Computed values

Ca2SnBiO6 in R3 | r²SCAN+SOC | electronic density of states near the Fermi level (within about 0.4 eV) 0.207 states/eV per atom
Y3In3SeS5 in Cm, monoclinic | PET-OMat-S (machine-learned potential) (remark: doubtful: the cells may differ in a second way, such as a distortion that only some of them made, so their differences needn't come from the stated change) | bulk modulus K 19 GPa
Mg2ZnNiO4 in Pm, monoclinic | HISS | net spin moment 0.2 μ_B/atom
ZnCdO4 in P21/c, monoclinic | DFT (PBEsol) | E_f -0.7 eV atom⁻¹
In5GaSb6 in C2, monoclinic, (100) surface plane, 13.7 Å thick film | HISS+SOC | calculated minimum vertical band gap 1.098 eV
CoAg3Cu2 in P3m1, (11-20) surface, 4.1 Å film | HSE06 hybrid DFT (remark: doubtful) | electronic density of states near the Fermi level (within about 0.2 eV) 0.243 states/eV per atom
TiVGe in Pnma | DFT (PBEsol) | average volume per atom 15 Å³/atom
Sc2Pd2Sn in R-3m, neutral Sn vacancy, 35-atom cell | r2SCAN meta-GGA | electronic density of states near the Fermi level (within about 0.4 eV) 0.392 states/eV per atom
Ni4Br5Cl3 in P1 | r²SCAN+rVV10 | E_f -0.6 eV atom⁻¹
Ge5Si7 in Pm, monoclinic, substitutional C impurity at the Ge site (site 1 of 5), 1 out of 10 | HSE06 hybrid DFT (remark: doubtful: it includes the strain energy of another functional's geometry) | substitution energy E_sub 1.5 eV
Tl2CO3 in C2/m, monoclinic | HSE06 hybrid DFT | E_f -1.2 eV atom⁻¹; vs experimental value: formation enthalpy -700 kJ/mol (298 K)
GaP in P42/mnm, (001) surface, 3.8 Å film | DFT (PBEsol) | conduction band minimum below the vacuum level 3.7 eV; vs experimental value: GaP (cubic, F-43m): electron affinity 4 eV
NbW3S6Te2 in P3m1, Cl substituting for S (site 2 of 6), 1 in 18 | r²SCAN+D3(BJ) | substitution energy E_sub 0.6 eV
Ga2Al2NP3 in Cm, monoclinic, (010) surface plane, 3.7 Å thick film | DFT (PBEsol) | conduction band minimum below the vacuum level 3.6 eV
BaAu2Ga2 in I4/mmm, (100) surface, 9.1 Å film | HSE06 hybrid DFT | calculated band gap 0.0 eV
Y5CuGa4 in P4/mmm, tetragonal, (101) surface plane, 6.8 Å thick film | r²SCAN+SOC | work function Φ 3.6 eV